DFT results

compound	theory	computed band gap E_g [eV]
scheelite-type GeO4Th	HSE	6.1